## hexagonal tantalum(III) nitride (space group No. 189), diffusion of interstitial Mg
r2SCAN meta-GGA results
net atomic charge of Mg from Bader analysis, lowest-energy state: 1.58 e
μ(Mg) in the lowest-energy state: 0 Bohr magnetons
ground-state relaxation volume: 12.0 Å3
shortest Mg–N interatomic distance in the most stable configuration: 2.05 Å
shortest Mg–Ta interatomic distance in the most stable configuration: 2.29 Å